Calculated properties

Q: What does GGA-PBEsol give for In3BiTe4 (space group I4/mmm, tetragonal)?
A: The cell volume per atom is 30.6 Å³/atom.

Task: estimate the r²SCAN result for Cr2WMoN4 (space group P-6m2).
Answer: compression modulus 364 GPa